DFT results

| compound | symmetry | system | functional | remark | result |
|---|---|---|---|---|---|
| beta-Ga2O3 | C2/m | Sn on Ga's site, octahedral Ga site, charge +1, no free-carrier scattering, averaged over directions | HSE06 (partly with r2SCAN force constants) + T-matrix and Boltzmann transport | the same calculation in r2SCAN missed its lab check on dopants that give free carriers; the defect's scattering is probably a little low | lattice thermal conductivity at 300 K (1e17 defects/cm³) 16.2 W/(m K); lattice thermal conductivity at 300 K (1e18 defects/cm³) 16.2 W/(m K); lattice thermal conductivity at 300 K (1e19 defects/cm³) 16.2 W/(m K); lattice thermal conductivity at 300 K (1e20 defects/cm³) 15.4 W/(m K); lattice thermal conductivity at 300 K (1e21 defects/cm³) 11.8 W/(m K) |
| monoclinic ZrO₂ | - | point defect B_{Zr}, charge -1, B relaxed off the site, like an interstitial beside a vacancy, no free-carrier scattering, averaged over directions | PBEsol (partly with r2SCAN force constants) + T-matrix and Boltzmann transport | the same calculation in r2SCAN missed its lab check on dopants that give free carriers; the defect's scattering is probably a little low; the host's anharmonic force constants fit less well than usual | lattice thermal conductivity at 300 K (1e17 defects/cm³) 10.7 W/(m K); lattice thermal conductivity at 300 K (1e18 defects/cm³) 10.7 W/(m K); lattice thermal conductivity at 300 K (1e19 defects/cm³) 10.4 W/(m K); lattice thermal conductivity at 300 K (1e20 defects/cm³) 8.35 W/(m K); lattice thermal conductivity at 300 K (1e21 defects/cm³) 4.22 W/(m K) |
| ZnInGaO₄ | R3m | point defect Au_{Zn}, ordered model, charge +1, no free-carrier scattering, 1e20 defects/cm³ | r2SCAN + T-matrix and Boltzmann transport | this method missed its lab check on dopants that give free carriers; the defect's scattering is probably a little low; the real, disordered material conducts heat much less well | lattice thermal conductivity at 300 K (perpendicular to c) 18.4 W/(m K); lattice thermal conductivity at 300 K (along c) 15.5 W/(m K) |
| baddeleyite-type HfO₂ | - | oxygen monovacancy (V_O), fourfold O site, neutral, averaged over directions | r2SCAN + T-matrix and Boltzmann transport | this method missed its lab check; the host's anharmonic force constants fit less well than usual; a lower structure may have been missed; this charge state may not be the stable one | lattice thermal conductivity at 300 K (1e17 defects/cm³) 13.0 W/(m K); lattice thermal conductivity at 300 K (1e18 defects/cm³) 13.0 W/(m K); lattice thermal conductivity at 300 K (1e19 defects/cm³) 13.0 W/(m K); lattice thermal conductivity at 300 K (1e20 defects/cm³) 12.3 W/(m K); lattice thermal conductivity at 300 K (1e21 defects/cm³) 8.98 W/(m K) |
| wurtzite AlN | P63mc | Mn on Al's site, charge +2, 2 unpaired electrons, no free-carrier scattering, 1e20 defects/cm³ | PBEsol (partly with r2SCAN force constants) + T-matrix and Boltzmann transport | the same calculation in r2SCAN missed its lab check on dopants that give free carriers; the defect's scattering is probably a little low; leaves out scattering by the defect's spin or reorientation | lattice thermal conductivity at 300 K (perpendicular to c) 177 W/(m K); lattice thermal conductivity at 300 K (along c) 162 W/(m K) |
| β-SiC | - | point defect Ba_{C}, charge +4, no free-carrier scattering, 1e20 defects/cm³ | PBEsol (partly with r2SCAN force constants) + T-matrix and Boltzmann transport | the same calculation in r2SCAN missed its lab check on dopants that give free carriers; from a small supercell, whose images affect the defect strongly | lattice thermal conductivity at 300 K (with only the defect's mass change) 171 W/(m K) |
| cubic GaAs | - | point defect Bᵢ, charge +1, no free-carrier scattering | HSE06 (partly with r2SCAN force constants) + T-matrix and Boltzmann transport | the same calculation in r2SCAN missed its lab check on dopants that give free carriers; the defect's scattering is probably a little low; from a small supercell, whose images affect the defect strongly | lattice thermal conductivity at 300 K (1e17 defects/cm³) 46.1 W/(m K); lattice thermal conductivity at 300 K (1e18 defects/cm³) 45.3 W/(m K); lattice thermal conductivity at 300 K (1e19 defects/cm³) 39.8 W/(m K); lattice thermal conductivity at 300 K (1e20 defects/cm³) 23.7 W/(m K); lattice thermal conductivity at 300 K (1e21 defects/cm³) 10.1 W/(m K) |
| cubic diamond (C) | - | point defect In_{C}, charge -1, no free-carrier scattering | HSE06 (partly with r2SCAN force constants) + T-matrix and Boltzmann transport | the same calculation in r2SCAN missed its lab check on dopants that give free carriers; rough, as it's largely extrapolated to long waves; from a small supercell, whose images affect the defect strongly | lattice thermal conductivity at 300 K (1e21 defects/cm³) 124 W/(m K) |
| zinc-blende InP | F-43m | point defect Bi_{In}, neutral, 1e20 defects/cm³ | r2SCAN + T-matrix and Boltzmann transport | this method missed its lab check | lattice thermal conductivity at 300 K (free paths limited by boundaries to 20 nm) 3.57 W/(m K); lattice thermal conductivity at 300 K (free paths limited by boundaries to 100 nm) 7.18 W/(m K); lattice thermal conductivity at 300 K (free paths limited by boundaries to 1000 nm) 12.1 W/(m K) |
| BN | F-43m | interstitial H, neutral, 1 unpaired electron, 1e20 defects/cm³ | PBEsol (partly with r2SCAN force constants) + T-matrix and Boltzmann transport | the same calculation in r2SCAN missed its lab check; leaves out scattering by the defect's spin or reorientation; from a small supercell, whose images affect the defect strongly | lattice thermal conductivity at 300 K (free paths limited by boundaries to 20 nm) 60.7 W/(m K); lattice thermal conductivity at 300 K (free paths limited by boundaries to 100 nm) 162 W/(m K); lattice thermal conductivity at 300 K (free paths limited by boundaries to 1000 nm) 348 W/(m K) |
| zinc-blende InAs | F-43m | point defect Siᵢ, charge +2, no free-carrier scattering, 1e20 defects/cm³ | r2SCAN + T-matrix and Boltzmann transport | this method missed its lab check on dopants that give free carriers; the defect's scattering is probably a little low; the host's gap nearly or wholly closes in this functional | lattice thermal conductivity at 300 K (free paths limited by boundaries to 20 nm) 2.45 W/(m K); lattice thermal conductivity at 300 K (free paths limited by boundaries to 100 nm) 4.78 W/(m K); lattice thermal conductivity at 300 K (free paths limited by boundaries to 1000 nm) 9.70 W/(m K) |
| hexagonal GaN | - | point defect Rh_{Ga}, charge +2, no free-carrier scattering, averaged over directions | r2SCAN + T-matrix and Boltzmann transport | this method missed its lab check on dopants that give free carriers; the defect's scattering is probably a little low | lattice thermal conductivity at 300 K (1e17 defects/cm³) 240 W/(m K); lattice thermal conductivity at 300 K (1e18 defects/cm³) 237 W/(m K); lattice thermal conductivity at 300 K (1e19 defects/cm³) 210 W/(m K); lattice thermal conductivity at 300 K (1e20 defects/cm³) 129 W/(m K); lattice thermal conductivity at 300 K (1e21 defects/cm³) 58.3 W/(m K) |